- ScPdCuGe$_2$ [No. 119], -1.2% (001) biaxial strain: r2SCAN average volume per atom 16 Å^3/atom
- ReOs [No. 51]: PET-OMAD-S (machine-learned potential) bulk elastic modulus 361 GPa